Computed values

Co₂Pd₂Mn (space group R3m, no. 160), +2.4% biaxial strain in the (0001) plane by LAK -> electronic DOS in a window of about ±0.2 eV centered on the Fermi energy 0.563 states/eV per atom, degree of spin polarisation around E_F -54.86 %, largest local spin magnetic moment μ_spin 3.783 μ_B